Simulation summary

We ran r2SCAN+rVV10 on germanium dangling bond with two Ge neighbors and one O neighbor, near the interface between Ge(001) and Al2O3 (0.3 Å into the Ge from interface 2, the lower (001) face of Ge against Al2O3, total charge 0, reaction: Ge-H + H′2 → Ge-H′ + HH′) (remark: one path at one site in one model; not checked against measurements) and found that its EIS − [E(neutral passivated site) + E(H2, gas)] is 0.18 eV and its product-state energy referenced to the isolated neutral passivated defect and gaseous H2 is 0.18 eV. We ran r2SCAN+rVV10 on a singly coordinated O bonded to one Al near the a-Al2O3/monolayer MoS2 interface (0.9 Å into the amorphous Al2O3 from interface 2, total charge 0, reaction: O-H + H′2 → O-H′ + HH′) (remark: one path at one site in one model; not checked against measurements) and found that its EIS − [E(neutral passivated site) + E(H2, gas)] is 0.03 eV, its relative energy of the transition structure (zero: neutral passivated defect alone + gaseous H2) is 1.81 eV and its product-state energy referenced to the isolated neutral passivated defect and gaseous H2 is 0.03 eV. We ran RPBE on a Ge•(Si₂Ge) dangling bond near the relaxed Si0.5Ge0.5(001)/SiO2 boundary (0.5 Å into the Si0.5Ge0.5 from interface 2, total charge 0, reaction: Ge-H + H′2 → Ge-H′ + HH′) (remark: one path at one site in one model; the same calculation in HSE06 missed its lab check) and found that its EIS − [E(neutral passivated site) + E(H2, gas)] is 0.61 eV, its relative energy of the transition structure (zero: neutral passivated defect alone + gaseous H2) is 2.53 eV and its product-state energy referenced to the isolated neutral passivated defect and gaseous H2 is 0.61 eV.